Simulation summary

- CdGeN2 (space group No. 122): r2SCAN largest longitudinal e 0.65 C/m², largest longitudinal d 3.1 pC/N, largest shear d 5.5 pC/N, size of hydrostatic d 0.0 pC/N, largest longitudinal g 29.2 mV m/N, largest thickness coupling k2 1.3 %